Computed values

According to vdW-DF2, a substitutional Cs impurity at the Rb site in RbBS3 (No. 14) (1 in 8) (remark: doubtful: it includes the strain energy of another functional's geometry) has a ΔE_sub of -0.09 eV.

At the rev-vdW-DF2 level, a neutral vacant I site in La2PbI2 (No. 164) (35-atom cell) shows a calculated E_gap (HOMO-LUMO) of 0.000 eV.

According to HSE, the (110) Mg2YAg surface (No. 216) (7.4 Å film) has a work function Φ of 3.59 eV.

At the r2SCAN+SOC level, Pd7InSb2 (I4/mmm) shows an average DOS within approximately ±0.4 eV of the Fermi level of 0.325 states/eV per atom.

At the AM05 level, Ta3V7Ge6 (No. 189) shows an average DOS within approximately ±0.4 eV of the Fermi level of 0.736 states/eV per atom.

At the r2SCAN+D4 level, the (11-20) LuLaO2 surface (No. 166) (10.1 Å film) shows a work function Φ of 2.96 eV.

At the HSE level, ZrTi2Te6 (No. 162) shows an average DOS within approximately ±0.2 eV of the Fermi level of 0.241 states/eV per atom.

According to GGA-PBEsol, the (110) Al2AsBi surface (No. 122) (4.3 Å film) has an electron affinity of 3.64 eV.

According to HSE, the (100) surface of K4AgCl5 (I4) (4.8 Å film) has a calculated minimum direct band gap of 4.832 eV.

According to r²SCAN, In substituting for Si in orthorhombic BeSiN2 (Pna21) (1 in 8) has a cell spin magnetic moment of 1 μ_B and a max. atomic spin moment m_s of 0.232 μ_B.

According to PBEsol+DMFT, a substitutional Al impurity at the Mn site in RbK2Mn2F7 (No. 139) (1 in 4) (remark: not the ground state) has a largest persistent d-electron local moment in the paramagnet of 4.920 μ_B and a largest instantaneous d-shell magnetic moment of 4.928 μ_B.

At the r²SCAN level, a substitutional Ti impurity at the Ge site in Hf3Ge2 (No. 127) (1 in 12) shows a ΔE_sub of 2.71 eV.

According to MS1, a neutral Ti-on-Ga antisite in Ti3GaC (No. 65) (30-atom cell, from the pure elements) (remark: doubtful: it includes the strain energy of another functional's geometry) has a ΔE_f of 1.22 eV.

At the DFT-LDA level, a neutral vacant Si site (5-fold site) in Ca2Pt7GaSi3 (No. 119) (26-atom cell) shows an average DOS within approximately ±0.4 eV of the Fermi level of 0.395 states/eV per atom.

According to r2SCAN-L, a neutral vacant F site (2-fold site) in Rb2KPdF6 (No. 87) (30-atom cell) has an average DOS within approximately ±0.4 eV of the Fermi level of 0.247 states/eV per atom.

At the evGW0@r2SCAN level, a substitutional Ge impurity at the Al site in cubic aluminium trifluoride (1 in 16) shows a calculated widest DOS gap near the Fermi level E_F of 5.999 eV and a calculated E_gap (HOMO-LUMO) of 4.879 eV. Experimentally, undoped AlF3 (R-3c) has a band gap of 11.0 eV (approximate value).

At the mBEEF level, a nanosheet of BiAsSe3 (No. 160) (2 layers) (remark: doubtful) shows an ionization potential (IP) of 5.96 eV.

At the HSE level, the (100) Fr4OCl2 surface (No. 139) (11.6 Å film) shows an electron affinity of 1.17 eV.

According to GGA-PBEsol, the (10-10) surface of HgPo (mercury polonide) (No. 152) (13.3 Å film) has a mean NN distance of 2.821 Å, a vertical distance between the film's topmost and bottommost nuclei of 13.03 Å and a shortest interatomic distance of 2.781 Å.

At the GGA-PBEsol level, Mo substituting for W in K2WCl4Br2 (I4/m) (1 in 4) shows a spin polarisation in the vicinity of the Fermi level of 97.00 %, a cell spin magnetic moment of 8 μ_B and a max. atomic spin moment m_s of 1.842 μ_B.

At the GGA-PBEsol level, a substitutional Ag impurity at the Al site (6-fold site) in θ-aluminum(III) oxide (1 in 12) shows a calculated widest DOS gap near the Fermi level E_F of 3.020 eV and a calculated E_gap (HOMO-LUMO) of 0.484 eV. In the lab, undoped Al2O3 (θ, C2/m) shows a band gap of 7.4 eV.

According to GGA-PBEsol, a neutral Hf-on-Nb antisite in TiHf2NbC4 (No. 10) (32-atom cell, from the pure elements) has a ΔE_f of -0.47 eV.

At the HSE level, the (110) Rb2OsF6 surface (No. 225) (12.2 Å film) shows a calculated band gap E_g of 1.88 eV.

At the DFT-LDA level, TiVIn (I4mm) (remark: doubtful: it includes the strain energy of another functional's geometry) shows a mixing energy relative to V2In and Ti2In in the I4/mmm structure of 80.36 meV atom⁻¹.